* Os4TaTi5 (P4/mmm): r2SCAN density 12.94 g/cm³, energy above competing phases 16 meV/atom, cohesive energy 7.03 eV/atom, states at Fermi level 0.45 per eV per atom
* Mg3Sr2H10 (C2/m): r2SCAN bulk modulus 45 GPa
* AlKRb2O3 (111) (Cmme): r2SCAN surface energy 0.5 J/m2
* Ni3Mo2O8(TeO3) (C2/m): r²SCAN+U magnetic moment 0.0 μB/atom
* Co2Ca3O7 (Cmc21): PBEsol+DMFT at 600 K magnetic ions' share of the states at the poorer edge of that gap 0.00 %
* GaV4C3 (10-10) (P63/mmc): r2SCAN surface energy 2.0 J/m2
* RuCoSrO5 (P21/c): r2SCAN magnetic moment 0.0 μB/atom
* Ag2I3Cl (P-1): AMSET (on r²SCAN's bands) mobility of electrons in the cell 13.5 cm²/(V s), mobility of holes in the cell 2.4 cm²/(V s)
* BiMgO3 (R3): HSE06 computed least direct gap 2.61 eV, computed band gap with spin-orbit coupling 1.96 eV
* VSi2O6 (C2/c): r²SCAN+U density 3.30 g/cm³, energy above competing phases 64 meV/atom
* Sc2GeSe (R-3m): r2SCAN magnetic moment 0.0 μB/atom
* Ruddlesden–Popper Ta2SrK2O7: r2SCAN magnetic moment 0.0 μB/atom
* AlAgSeS (Pmm2): AFQMC on cohesion (with the RPA's size correction) cohesive energy by AFQMC 3.82 eV per atom, share of the cohesive energy that comes from correlation 39 %
* cyanochroite (K2Cu(SO4)2·6H2O): HSE06 bulk modulus in HSE06 22 GPa, shear modulus in HSE06 11 GPa, Young's modulus in HSE06 29 GPa
* FeOCl (Pmmn): r²SCAN+U+rVV10 magnetic moment 0.0 μB/atom
* HgEu3O (Pm-3m): r2SCAN density 8.91 g/cm³, energy above competing phases 18 meV/atom, cohesive energy 3.42 eV/atom, states at Fermi level 1.24 per eV per atom